Q: What does HSE06 hybrid DFT give for the (10-10) facet of CoPt2 (#189) (film thickness 6.3 Å) (remark: doubtful: it includes the strain energy of another functional's geometry)?
A: The specific surface energy is 1.35 J/m2.

Q: What does DFT-LDA give for cesium substituting for barium (Cs_Ba) (7-fold site) in Ba3O6V (#36) (8.33% Cs substitution) (remark: doubtful: the cells may differ in a second way, such as a distortion that only some of them made, so their differences needn't come from the stated change)?
A: The net spin magnetisation per cell is 0.186 μ_B.

Q: What does rVV10 give for a sheet of VPt3S3Se5 (Cm) (1 layer)?
A: The formation energy is -0.32 eV per atom.

Q: What does r2SCAN meta-GGA give for the (11-20) facet of FeLa (#166) (film thickness 7.9 Å) (remark: doubtful)?
A: The work function Φ is 2.99 eV.